Simulation summary

## CH3CH(CH3)NC(CH3)NC(CH2)CH3 adsorbed on Co/Si-terminated CoSi(100)
optB88-vdW//rev-vdW-DF2 results
remark: the same calculation in rev-vdW-DF2 missed its lab check
formation energy (against CH4(g), NH3(g) and H2(g)): 4.93 eV